formula & symmetry & case & functional & ΔE_sub [eV] \\
\hline
trigonal MoWSe3Te & P3m1 & substitutional Fe on the W site, 1 out of 4 & rev-vdW-DF2 & 1.33 \\